Calculated properties

1. weissbergite (TlSbS2) (P-1), on the r2SCAN+rVV10 structure: LC-ωPBE calculated Eg^dir 6.09 eV; vs experiment: smallest direct gap 1.69 eV (300 K, reflectivity)
2. Li2ZnGe (F-43m, No. 216): B3LYP calculated Eg^dir 1.07 eV